MnCdTe2 (manganese cadmium telluride) [R3m] (under 1 GPa) was studied in GGA-PBEsol (remark: not the ground state), where its change in volume equals -2.205 %.